DFT results

formula	case	functional	remark	isotropic ¹⁷⁷Hf hyperfine coupling a [MHz]	axial ¹⁷⁷Hf hyperfine coupling b (A∥ = a + 2b) [MHz]
m-hafnium oxide	complex formed by an O monovacancy and Hf-site Sr (V_O–Sr_Hf), charge +1, spin 1/2, on the O site with 3 Hf at a mean 2.08 Å, about C1 symmetry, nucleus: Hf with 7 O at 2.05 to 2.19 Å, 2.06 Å from the atom with the most spin	PBEsol on HSE06 geometries	this charge is never the stable one; the isotropic part lacks core polarization	-19.1	0.30